First-principles data

With r2SCAN+rVV10, we obtain for the band of the skeletal bend at CH bonded to two C and Hf (the higher in wavenumber of 2 such; 2 modes per cell) at the reacting site after the step O-H* + Hf(MeCp)2Me(OMe) → O-Hf(MeCp)2(OMe)* + CH4 on α-cristobalite SiO2(101) surface with 4.9 single silanol groups per nm² (1.6 nm² supercell) (remark: such values missed their lab check in r2SCAN+rVV10; the product may have lower forms) a harmonic wavenumber (intensity-weighted mean) of 872 cm-1. With PBEsol, we obtain for the band of the bend of SiH bonded to three Si (2 modes per cell) at the reacting site before the step Si-H* + HfCl4 → Si-HfCl3* + HCl on (111) face of silicon with one hydrogen atom chemisorbed on each outermost atom (1.2 nm² supercell) a harmonic wavenumber (intensity-weighted mean) of 592 cm-1. With r2SCAN, we obtain for the C-C pair (C_{i}–C_{i}) in 4H-SiC (4H polytype, charge 0, Cs symmetry, local vibrational mode: the highest of 7, shared by the defect's C and C) a harmonic wavenumber of 1604 cm-1, a harmonic wavenumber (¹³C in place of ¹²C at both of the defect's C) of 1548 cm-1 and a harmonic wavenumber (¹³C in place of ¹²C at a C 1.42 Å from the defect's C) of 1598 cm-1. Calculations on the band of the antisymmetric N-H stretch of weakly hydrogen-bonded NH2 bonded to Si (5 modes per cell) at the reacting site before the step N-H* + Hf(NMe2)4 → N-Hf(NMe2)3* + HNMe2 on β-Si3N4(0001) covered with NH2 (6.0 nm⁻²) and NH (6.0 nm⁻²) (1.5 nm² supercell) with rev-vdW-DF2 (remark: such values missed their lab check in r2SCAN+rVV10) yield a harmonic wavenumber (intensity-weighted mean) of 3491 cm-1. Calculations on the band of the bend of OH bonded to two Al and Hf (mixed with the bend of OH bonded to two Al; the 2nd highest in wavenumber of 3 such; 2 modes per cell) at the reacting site after the step O-H* + Hf(OMe)4 → O-Hf(OMe)3* + MeOH on hydroxyl-terminated α-Al2O3(0001) (15.3 μ-OH/nm²) (1.4 nm² supercell) with rev-vdW-DF2 (remark: such values missed their lab check in r2SCAN+rVV10; the product may have lower forms) yield a harmonic wavenumber (intensity-weighted mean) of 904 cm-1. Calculations on N on O's site next to interstitial H in InGaZnO4 (P2/m) (Ga and Zn ordered in rows, charge 0, Cs symmetry, local vibrational mode: the 2nd highest of 3, a bend or wag of H across its bond to N) with HSE06 at r2SCAN's lattice yield a harmonic wavenumber of 993 cm-1. With rev-vdW-DF2, we obtain for the band of the antisymmetric Si-C stretch of CH3 bonded to Si (mixed with the rock of CH3 bonded to Si; one mode per cell) at the reacting site after the step O-H* + SiMe3(NMe2) → O-SiMe3* + HNMe2 on hydroxylated MgO(111), with 13.1 bridging OH per nm² (0.9 nm² supercell) (remark: such values missed their lab check in r2SCAN+rVV10; the product may have lower forms) a harmonic wavenumber of 634 cm-1. With HSE06 at r2SCAN's lattice, we obtain for the Si-H pair (Si_{Hf}–H_{i}) in baddeleyite-type HfO2 (charge -1, C1 symmetry, local vibrational mode: the 3rd highest of 6) (remark: its lab check passed, but had no case like this) a harmonic wavenumber of 945 cm-1. With r2SCAN+rVV10, we obtain for the band of the antisymmetric deformation of SiH3 bonded to Ge (4 modes per cell) at the reacting site after the step Si2H6(g) → SiH3* + SiH3* (at the two atoms of one dimer (bare Ge and bare Ge)) on H/Ge(001)-(2×1) (fully covered apart from the reacting sites) (2.6 nm² supercell) (remark: the product may have lower forms) a harmonic wavenumber (intensity-weighted mean) of 937 cm-1 and a harmonic wavenumber with D in place of H of 672 cm-1. Calculations on gaseous Se(OH)⁺ (triplet, cation of: hydroxoselenium) with ωB97X-D3(BJ) yield a harmonic wavenumber (mode 1 of 3 in ascending order) of 830 cm-1, a harmonic wavenumber (mode 2 of 3 in ascending order) of 933 cm-1 and a harmonic wavenumber (mode 3 of 3 in ascending order) of 3667 cm-1. With PBEsol, we obtain for the band of the rock of CH3 bonded to N (mixed with the rock of CH3 bonded to C; skeletal bend at N bonded to two C and Hf; the 3rd highest in wavenumber of 3 such; one mode per cell) at the reacting site after the step N-H* + Hf(NEtMe)4 → N-Hf(NEtMe)3* + HNEtMe on (NH2 + H)/AlN(10-10) at full coverage (one NH2 atop each surface Al, one H atop each surface N) (0.9 nm² supercell) (remark: the product may have lower forms) a harmonic wavenumber of 541 cm-1.